the isolated neutral Mg–As diatomic system (lowest electronic state found, relative to the separate atoms) was studied in scalar-relativistic LDA (remark: not checked against measurements), where its interaction energy (1.1 Å apart) equals 42.39 eV, its interaction energy (1.2 Å apart) equals 29.02 eV, its interaction energy (1.3 Å apart) equals 20.14 eV, its interaction energy (1.4 Å apart) equals 14.01 eV, its interaction energy (1.5 Å apart) equals 9.656 eV and its interaction energy (1.6 Å apart) equals 6.179 eV.

interstitial O at the asymmetric 48.9° Σ51 (1 -4 0)/(-10 -2 7) grain boundary in bcc Mo (site ranked 49 of 121 from the most stable by a learned potential, 0.81 solute atoms per nm²) was studied in RPBE (remark: not checked against measurements), where its segregation energy from its most stable site in bulk Mo (negative if bound) equals -1.78 eV.

Within rev-vdW-DF2//r²SCAN+rVV10, the reaction O-H* + HfCl4 → O-HfCl3* + HCl at a full inhibitor layer of bis(dimethylamino)dimethylsilane (bound by SiMe2(NMe2)2 + H* → SiC4H12N* + C2H7N; 2.0 per nm²), less one molecule per cell, on amorphous TiO2 with 4.1 OH per nm² (1.46 nm² cell) (remark: not checked against measurements; one patch of a glass that a learned potential made) is found to have a reaction energy (from the separated reactants to the separated products) of -0.76 eV.

the gas-phase ion-pair formation e⁻ + nPrNH2 → C2H5⁻ + CH2NH2⁺ + e⁻ (parent molecule: propylamine) was studied in r²SCAN-D4//ωB97X-D3(BJ) (remark: not checked against measurements), where its thermochemical threshold energy at 0 K equals 9.93 eV.

Within PBEsol on r²SCAN+rVV10 geometries, a rutile TiO2 supercell (8 formula units) with 1 Al substituting for Ti and 1 F for O (lowest arrangement found, (101) film clamped to the lattice of IrO2, space group P1, the ideal rutile cell's axes) (remark: this method missed its lab check; for one orientation of the dopants) is found to have an optical permittivity along a of 6.47, an optical permittivity along b of 6.27 and an optical permittivity along c of 7.40.

Within r²SCAN, P-for-Ti substitution at the (131) twin interface in TiSi2 with the C54 structure (substituting for Ti 1.4 Å from the boundary plane, one solute atom per 0.73 nm², with a the shortest axis and c the longest) (remark: not checked against measurements) is found to have a segregation energy from a substitutional site in bulk TiSi2 (negative if bound) of -0.42 eV.

Within r²SCAN-D4/SMD//B3LYP-D4 with no outer waters, the aqueous-phase ligand substitution [Zn(H2O)6]²⁺ + C3H6NO3⁻ → [Zn(C3H6NO3)(H2O)4]⁺ + 2 H2O (ligand, in any protonation state: L-serinate) (remark: the same calculation in ωB97M-V/SMD missed its lab check; the method's mean absolute error on like measurements is 8.8 log units) is found to have a log10 of the binding constant at 25 °C of 12.1.

Within r²SCAN+rVV10, the reaction Si-O + H2O → Si-OH + H-O of one molecule with one Si-O bond in Hf2Si2O5N2 (amorphous) (at one 1.59 Å bond picked as typical, with the attacked Si bonded to 4 O, and the leaving O to 1 Si and 1 Hf at an angle of 129° to the bond, in the product) (remark: a learned potential made the glass; other bonds change too; the attacked bond doesn't fully break) is found to have a Bader charge of the attacked Si of 3.25 e, a Bader charge of the leaving O of -1.40 e, a Bader charge of the molecule's O of -1.45 e and a Bader charge of the transferred H of 0.64 e.

the isolated neutral Kr–Mo diatomic system (lowest electronic state found, spin-unrestricted) was studied in scalar-relativistic CCSD(T) (remark: unlike r2SCAN's), where its net number of unpaired spins (1.3 Å apart) equals 0.00.

An ordered monolayer of the thiol C7H8S (R-SH → RS* + ½ H2, R = benzyl) on bare Cu(111) (3.64 molecules per nm², 1 per cell) was studied in rev-vdW-DF2 (remark: not checked against measurements; without the metal adatoms that real thiolates bind), where its reaction energy per molecule (from the uncoated surface and the gas, negative if favourable) equals -1.56 eV and its reaction energy per area (from the uncoated surface and the gas, negative if favourable) equals -5.7 eV/nm².

hexafluoroacetylacetone (enol) adsorbed on hydroxylated wurtzite ZnO(10-10), with 3.0 terminal OH, 3.0 bridging OH and 3.0 H2O per nm² (coverage 0.75 per nm², intact) was studied in rev-vdW-DF2//r²SCAN+rVV10 (remark: not checked against measurements; at best metastable, as a reacted form is lower in r2SCAN+rVV10), where its adsorption energy (negative if bound) equals -0.50 eV.

Within rev-vdW-DF2//r²SCAN+rVV10, the reaction [C4H10O3P]* + MoCl5 → Cl* + [C4H10O3P]MoCl4* at a full inhibitor layer of butylphosphonic acid (bound by BuPO3H2 → PC4H10O3* + ½ H2; 5.4 per nm²), less one molecule per cell, on bare W(110) (1.48 nm² cell) (remark: not checked against measurements; the reference layer relaxed to a lower form) is found to have a reaction energy (from the separated reactants to the adsorbed products) of -2.27 eV.